DFT results

[PBEsol] Ca2AuO2Br (R-3m), -3% biaxial strain parallel to (0001): lowest optical phonon at the zone centre (negative if imaginary) = 71.82 cm⁻¹, mean electronic relative permittivity = 4.606, long-wavelength refractive index (mean over directions) = 2.146, birefringence (extraordinary less ordinary index) = -0.091
[PBEsol] Ta2Si (I4/mcm), -3% biaxial strain parallel to (001): lowest optical phonon at the zone centre (negative if imaginary) = 83.25 cm⁻¹
[r2SCAN] CaHgBr2 (R-3m): lowest optical phonon at the zone centre (negative if imaginary) = 15.95 cm⁻¹, mean electronic relative permittivity = 3.266, long-wavelength refractive index (mean over directions) = 1.807, birefringence (extraordinary less ordinary index) = -0.061
[PBEsol] HfAl2Mn3 (P4/mmm), +1.8% shear strain between [100] and [001] (remark: doubtful: it relaxed to a cell whose proportions differ from the given one's by over 8%): lowest optical phonon at the zone centre (negative if imaginary) = 119.6 cm⁻¹
[PBEsol] Ta3Cr (P4/mmm): lowest optical phonon at the zone centre (negative if imaginary) = 93.62 cm⁻¹
[EAM (force field)] FeNi4 (Immm), (100) in-plane biaxial strain of +3%, no out-of-plane cell relaxation: lowest optical phonon at the zone centre (negative if imaginary) = 82.73 cm⁻¹
[HSE06] MnWB4 (Immm) (remark: doubtful): lowest optical phonon at the zone centre (negative if imaginary) = 156.4 cm⁻¹
[PBEsol] Ca2Co3Ag (R-3m): lowest optical phonon at the zone centre (negative if imaginary) = 118.5 cm⁻¹